Computed values

gaseous GeMe(vinyl) (name: methyl(vinyl)germanium) was studied in G0W0@ωB97X-D3(BJ)//ωB97X-D3(BJ) (remark: not checked against measurements), where its binding energy of occupied level 8 (counted from the highest, with levels of like energy grouped) equals 22.2 eV and its binding energy of occupied level 9 (counted from the highest, with levels of like energy grouped) equals 24.2 eV.

the silyl-transfer reaction W(CH3)6 + SiH4 → W(SiH3)(CH3)5 + CH4 in the gas phase was studied in transition-state theory with Eckart tunneling on ωB97M-V//ωB97X-D3(BJ) (remark: not checked against measurements), where its log10 of the reaction probability per collision (100 °C, high-pressure limit) equals -13.1, its log10 of the reaction probability per collision (200 °C, high-pressure limit) equals -11.4, its log10 of the reaction probability per collision (300 °C, high-pressure limit) equals -10.3 and its log10 of the reaction probability per collision (400 °C, high-pressure limit) equals -9.5.

zinc blende ZnO with Al on 4.17% of the cation sites and compensating vacancies on 2.08% of the cation sites (stress-free, one quasi-random Zn45Al2O48 cell) was studied in LDA (remark: not checked against measurements), where its energy relative to the wurtzite phase equals 14.0 meV per formula unit.

The ligand transfer O* + COCl2 → O-COCl* + Cl*, which hands Cl to a top Hf atom (originally bonded to 6 O) on bare monoclinic HfO2(-111) (1.31 nm² cell) was studied in RPBE//r2SCAN+rVV10 (remark: not checked against measurements; a lower path may exist; the saddle may be that of another motion), where its activation barrier (from the adsorbed state) equals 0.22 eV, its transition-state energy (relative to the separated reactants) equals 0.41 eV, its reverse barrier equals 1.79 eV and its overall barrier (largest rise from any state to a later one) equals 0.41 eV.

Within RPBE at r2SCAN's lattice, a Ge atom occupying an Al lattice site complexed with a C atom occupying an O lattice site in sapphire (Al2O3) (C1 geometry, q = +1) is found to have a bond length C-Ge (at the defect) of 1.858 Å.

the first intermediate in the aqueous cleavage of the Si-Si bond of Si(OH)3-SiH(SiH3)2 (a cluster model of silicon) by water (3 further explicit waters, in pure water, associative path; at this point: adduct) was studied in ωB97M-V/SMD//B3LYP-D4, where its Si-Si Wiberg bond order (bond to the leaving group) equals 0.85, its intrinsic atomic orbital charge on the central Si equals 1.55 e and its intrinsic atomic orbital charge on the leaving Si equals -0.10 e.

Within HSE06 on r2SCAN geometries, an In atom (bonded to 6 O; 3.22 Å from the defect) at interstitial H (charge -1; as a hydroxyl; nearest metals In at 2.4 Å, In at 2.6 Å, Zn at 2.6 Å, Zn at 2.8 Å and Ga at 2.9 Å) in InGaZnO4 (amorphous, quench rate = 270 K/ps) (remark: such values missed their lab check, which had only other elements; a learned potential made the glass; it may ionize in a larger cell; metals trap two of the electrons, and in HSE06 such forms are almost never as stable as charge +1; includes a lasting rearrangement of the glass) is found to have a quadrupole coupling C_Q of ¹¹⁵In of 291 MHz.

Within HSE06 on r2SCAN+rVV10 geometries, polar orthorhombic (Pca21) HfO2 with Al on 3.12% of the cation sites and P on 3.12% of the cation sites (stress-free, one quasi-random Hf30AlPO64 cell) (remark: not checked against measurements; a more distorted form of the stress-free polar phase is lower) is found to have a theoretical band gap (counting any defect levels) of 5.95 eV.

The reaction C2H5* + H* → C2H6(g) (recombinative desorption) at two bonded surface atoms (In-C2H5 and Sb-H) on InSb (110) surface, otherwise clean (1.80 nm² slab cell) was studied in r2SCAN+rVV10 (remark: this method missed its lab check on barriers), where its activation barrier equals 1.22 eV and its reverse barrier (from the adsorbed products) equals 2.19 eV.

GaP (F-43m) with C on 6.25% of the Ga sites (1.5×10²¹ cm⁻³) (periodic array of neutral dopants, at the undoped r2SCAN lattice) was studied in r2SCAN (remark: not checked against measurements), where its mean linear lattice strain if the cell were freed equals -1.076 %, its linear lattice strain per dopant density equals -6.98 Å³ and its theoretical change in the band gap from the dopants' lattice strain alone equals -0.054 eV.

The band of the bend of OH bonded to Hf and two La (the 2nd highest in wavenumber of 4 such; one mode per cell) at the reacting site before the step O-HfCl3* + H2O → O-HfCl2(OH)* + HCl (earlier: HfCl4 binds at O-H and loses Cl as HCl) on hydroxylated hexagonal La2O3(0001), with 10.0 OH per nm² (1.2 nm² cell) was studied in rev-vdW-DF2 (remark: not checked against measurements; one of several forms of this termination), where its infrared intensity (per cell, field normal to the surface) equals 10 km/mol.

A Pt atom occupying a Zn lattice site in MgZnO2 (Pmc2_1, No. 26) (alloy with an ordered atomic arrangement) was studied in DD-RSH-CAM (remark: spin-orbit coupling matters here, and is left out; less sure for a partly filled d or f shell; the host's gap may be too wide), where its transition level above valence band (+3/+2) equals 0.43 eV, its transition level below conduction band (+3/+2) equals 5.30 eV, its transition level above valence band (+2/+1) equals 2.07 eV, its transition level below conduction band (+2/+1) equals 3.67 eV, its transition level above valence band (+1/0) equals 3.52 eV and its transition level below conduction band (+1/0) equals 2.21 eV.

Within PBEsol on r2SCAN geometries, Re on Nb's site in NbSi2 (P6222) (rich limits set by the pure elements or spontaneous vacancies, ignoring other compounds) (remark: not checked against measurements) is found to have a solution energy (Nb-rich, Re from bulk Re) of 0.88 eV and a solution energy (Si-rich, Re from bulk Re) of -1.10 eV.

A Mg monovacancy complexed with a N atom occupying an O lattice site in MgO (charge -1, spin 1, about C2v symmetry, nucleus: Mg with 5 O at 2.01 to 2.09 Å and 1 N at 2.24 Å, 2.24 Å from the atom with the most spin) was studied in r2SCAN on HSE06 geometries (remark: the isotropic part lacks core polarization), where its isotropic ²⁵Mg hyperfine coupling a equals -0.46 MHz and its axial ²⁵Mg hyperfine coupling b (A∥ = a + 2b) equals -0.91 MHz.

oxygen vacancy (V_O) close to the interface between amorphous Y2O3 and amorphous SiO2 (0.7 Å into the amorphous Y2O3 from interface 1, total charge 0, reaction: the O vacancy + H2 → 2 H on its cations) was studied in RPBE (remark: one path at one site in one model; the H2 is bound to the site; the start is hardly a minimum; not checked against measurements), where its forward barrier equals 0.03 eV and its reaction energy (final less initial state) equals -1.19 eV.

Within PBEsol on r2SCAN geometries, Pt diffusing interstitially in TaN (P-6m2, No. 187) (remark: not checked against measurements; a lower path may be missing) is found to have a migration barrier (within the (001) plane) of 2.73 eV, a upper bound on the migration barrier (in all three dimensions) of 4.19 eV, a solution energy at the highest saddle (against bulk Pt) of 14.82 eV and a migration barrier as a true interstitial, never resting on a host atom's site of 1.59 eV.